Zr2MnAu (P4/mmm) was studied in DFT (r2SCAN), where its mean atomic spin moment of manganese including its induced spin density equals 1.91 μB.